Calculated properties

formation of Al(CH3CH(CH3)O)Cl* and Cl* from Al(CH3CH(CH3)O)Cl2* on the Al3Ti(110) surface terminated by aluminum / harmonic transition-state theory on RPBE//rev-vdW-DF2 / base-10 logarithm of the forward reaction rate constant in s⁻¹ at 200 °C: 10.2 / base-10 logarithm of the forward reaction rate constant in s⁻¹ at 300 °C: 10.6 / base-10 logarithm of the forward reaction rate constant in s⁻¹ at 400 °C: 10.9 / log10(k_rev/s⁻¹) at 300 °C, per site at unit coverages: 11.8 / log10 of the fraction of gas-phase collisions with the surface that lead to reaction at 300 °C: 0.0
MnP-type NiSi (space group Pnma), r2SCAN structure, axes b < a < c / LAK + Boltzmann transport with a constant mean free path (remark: the same calculation in r2SCAN missed its lab check) / Hall carrier concentration nH at 295 K (from the magnitude of the mean RH): 7.09 ×10²² cm⁻³ / ratio of Hall mobility to mean free path (in nm) at 295 K: 0.695 cm² V⁻¹ s⁻¹
monoclinic (P21/c) HfO2 with Al on 6.25% of the cation sites and compensating vacancies on 1.56% of the O sites, clamped to the polar phase's (111) plane at +3% biaxial strain, in its own lowest orientation, one quasi-random Hf30Al2O63 cell / r2SCAN+rVV10 / mean Bader charge on Al atoms: 2.59 e / mean Bader charge on Hf atoms: 2.72 e / mean Bader charge on O atoms: -1.38 e
cyclo[CH(CH2CH3)CH2CH2CH2CH2]* + * → cyclo[C(CH2CH3)CH2CH2CH2CH2]* + H* over Rh(211) / rev-vdW-DF2 / transition-state C–H bond length for the bond being broken: 1.49 Å / ν_imag of the transition state (magnitude, slab frozen): 857 cm⁻¹ / net adsorbate charge at the transition state from Bader analysis: 0.10 e / ΔZPE‡ (forward): -0.15 eV
wurtzite AlN(0001) film sandwiched between N-terminated TiN(111) electrodes under short-circuit conditions, tFE = 8 cation layers, TiN (rock salt) strained to the FE, abrupt interfaces, single domain / LDA on r2SCAN+rVV10 geometries (remark: the same calculation in r2SCAN+rVV10 missed its lab check; an electrode reconstructed; sensitive to the k-mesh; includes any change in the interface's bonding) / change in electron Schottky barrier height on polarization reversal (P away from minus toward the electrode): -0.36 eV
PhSH adsorbed on bare Cu(111), undissociated, 1.14 molecules/nm² / vdW-DF2 (remark: the same calculation in r2SCAN+rVV10 missed its lab check) / E_ads (negative for stable adsorption): -0.62 eV
reaction of H2O with SiF3(OH) in water to give HF and SiF2(OH)2, undissociated species, c = 1 mol/L, pure H2O as implicit solvent only / PBE0-D3(BJ)/SMD//B3LYP-D4 (remark: checked against only a few measurements; the continuum hydrates HF too weakly) / free energy of reaction ΔGr (T = 25 °C): 18.9 kJ mol⁻¹
otherwise H-covered Si(001)-2×1, reaction SiHCl3(g) → SiHCl2* + Cl* (dissociative adsorption; SiHCl2 goes to the As atom and Cl to the Si atom) at the two atoms of one dimer (bare Si and bare As), 2.36 nm² cell / RPBE//r2SCAN+rVV10 (remark: not checked against measurements) / adsorption energy of the reactant before it reacts (negative values mean binding): 0.23 eV / energy of reaction, from isolated reactants to product: 0.49 eV
ligand redistribution AlF3(g) + AlCl3(g) → AlClF2(g) + AlCl2F(g) / ωB97M-V//ωB97X-D3(BJ) (remark: not checked against measurements) / reaction enthalpy ΔHr (298 K): -1.5 kJ mol⁻¹ / free enthalpy of reaction ΔrG at 100 °C and 1 bar: -8.6 kJ mol⁻¹ / free enthalpy of reaction ΔrG at 200 °C and 1 bar: -10.5 kJ mol⁻¹ / free enthalpy of reaction ΔrG at 300 °C and 1 bar: -12.5 kJ mol⁻¹ / free enthalpy of reaction ΔrG at 400 °C and 1 bar: -14.4 kJ mol⁻¹
SiO2(101) surface (α-cristobalite) bearing 4.9 OH/nm² as single silanols, reaction O-SiH3* + H2O2 → O-SiH2(OOH)* + H2 (co-reactant's ligand exchange; following O-H* + SiH3(NiPr2) → O-SiH3* + HNiPr2; the grafted Si is bonded to one O of the surface), surface cell area 1.63 nm² / transition-state theory on r2SCAN+rVV10 (remark: this method missed its lab check on barriers; a lower path may exist) / log10 of the rate in s⁻¹ per unoccupied site for gas-phase reactant at 1 Torr crossing the barrier at 100 °C: -5.9 / log10 of the rate in s⁻¹ per unoccupied site for gas-phase reactant at 1 Torr crossing the barrier at 200 °C: -4.7 / log10 of the rate in s⁻¹ per unoccupied site for gas-phase reactant at 1 Torr crossing the barrier at 300 °C: -4.0 / log10 of the rate in s⁻¹ per unoccupied site for gas-phase reactant at 1 Torr crossing the barrier at 400 °C: -3.4 / base-10 logarithm of the rate constant (s⁻¹) at 100 °C, with the adsorbed state as the initial state: -3.4 / base-10 logarithm of the rate constant (s⁻¹) at 200 °C, with the adsorbed state as the initial state: -0.4
WSi2 (space group I4/mmm), vacancy-mediated migration of gold, substitutional on the W site, paired with a W vacancy, chemical potentials limited by the elemental phases or spontaneous vacancy formation, competing compounds neglected / PBEsol on r2SCAN geometries (remark: the same calculation in r2SCAN missed its lab check; may not be converged with the cell's size; an upper bound; diffusion in real samples may be far faster) / Q with thermal equilibrium vacancies (W-rich limit): 9.50 eV / Q with thermal equilibrium vacancies (Si-rich limit): 8.16 eV
aqueous reaction Si(OH)2F-NHSiH3 + OH⁻ (Si–N scission, SiN_x cluster model), with 3 extra explicit water molecules and 1 M etchant, via an associative route / LC-ωPBE-D3(BJ)/SMD//B3LYP-D4 (remark: this method missed its lab check; ωB97M-V's Si-N barriers are far below those from measured etch rates) / maximum Gibbs energy rise from the reactants or any minimum to a later transition state at 25 °C: 51.8 kJ mol⁻¹ / log10(k_Eyring/s⁻¹) per bond at 25 °C with 1 mol/L etchant: 3.7
InGaZnO4 in a low-density amorphous state at 5.53 g/cm³, O atom (bonded to 1 In and 2 Ga at 1.84 to 2.23 Å), quenched, defect-free, sample ID 4 / r2SCAN (remark: such values missed their lab check; a learned potential made the glass; the sign means little, as η is near 1) / ¹⁷O C_Q: 5.15 MHz / quadrupolar asymmetry: 0.95
Co-doped polar orthorhombic ZrO2 (Pca2₁) with Co on 9.38% of cation sites and charge-compensating vacancies on 4.69% of O sites, zero pressure, single Zr29Co3O61 SQS realization, uniform (no nucleation or domain walls) switching through the tetragonal phase / HSE06 on r2SCAN+rVV10 geometries (remark: not checked against measurements; the reversed state isn't stable) / kinetic barrier to reach the tetragonal polymorph: 36.8 meV per formula unit
gaseous GaMe(vinyl), name: methyl(vinyl)gallium / ωB97M-V//ωB97X-D3(BJ) (remark: not checked against measurements) / vertical ionization energy: 7.08 eV / adiabatic ionization energy: 5.94 eV / vertical first electron affinity: 0.62 eV / AEA: 1.15 eV / vertical electron detachment energy of the anion: 1.47 eV
Os(C5H5)2 as a crystalline solid, molecular crystal, space group Pnma, 4 formula units per primitive cell, hypothetical packing copied from the Ru analogue / rev-vdW-DF2 (remark: this method missed its lab check on differences between like compounds; this functional's sublimation energies depend on the pseudopotentials) / static sublimation energy without vibrational contributions: 94.3 kJ mol⁻¹ / molar enthalpy of sublimation at T = 298 K: 88.0 kJ mol⁻¹ / E(unrelaxed isolated molecule) − E(crystal per molecule): 94.9 kJ mol⁻¹ / conformational energy change from the in-crystal to the relaxed gas-phase geometry: -0.6 kJ mol⁻¹